Simulation summary

Σ5 (210)[001] symmetrical tilt grain boundary of CsCl-type RuAl with interstitial nitrogen, GB solute coverage = 2.51 atoms nm⁻² / DFT-r2SCAN / nearest-neighbor N-Al distance (shortest) 1.90 Å / nearest-neighbor N-Ru distance (shortest) 2.15 Å / additional expansion perpendicular to the boundary plane vs. the clean boundary 0.16 Å